RPBE run on Cu3Au-type HfRh3 (111), 9.1 Å thick film finished: workfunction = 4.5 eV